DFT results

[rev-vdW-DF2] α-cristobalite SiO2(101) with a single-silanol density of 4.9 nm⁻², band of the bend of OH bonded to Si (mixed with the Si-O stretch of OH bonded to Si; motion of the slab's own bonds; 5 modes per cell) at the reacting site after the step O-SiMe3* + Si2Cl6 → O-Si(SiCl3)Cl2* + SiMe3Cl (earlier: SiMe3(NMe2) binds at O-H and loses NMe2 as HNMe2; SiCl3 = trichlorosilyl), 1.6 nm² supercell (remark: such values missed their lab check in r2SCAN+rVV10; the product may have lower forms): harmonic freq. (intensity-weighted avg.) = 862 cm-1